First-principles data

C dangling bond (backed by three Si, a C adatom over a second-layer C) near the interface of nitrided SiO2 on the polar faces of 4H-SiC, 0.5 Å into the amorphous SiO2 from interface 1, the Si face, (0001), of 4H-SiC against nitrided SiO2, total charge +1, reaction: C-H + H in a bond of the channel → bare C + H2 by r²SCAN (remark: one path at one site in one model; the bonds that change differ from those named; an end point may not be fully relaxed; the path dips below its end; the same calculation in HSE06 missed its lab check) -> energy of the final state relative to the neutral dangling bond alone, H2 in the gas and a hole at the valence edge of 4H-SiC -1.94 eV
Si3≡C• dangling bond near the Al2O3/4H-SiC(0001) interface, 0.9 Å into the 4H-SiC from interface 2, the C face, (000-1), of 4H-SiC against Al2O3, total charge +1, reaction: among the atoms of C-H + H in a bond of the channel, a step that breaks C-Si, C-H and Al-H and forms C-H and C-Al by HISS (remark: one path at one site in one model; the products have a lower arrangement; the same calculation in HSE06 missed its lab check) -> energy of the final state relative to the neutral dangling bond alone, H2 in the gas and a hole at the valence edge of 4H-SiC -1.85 eV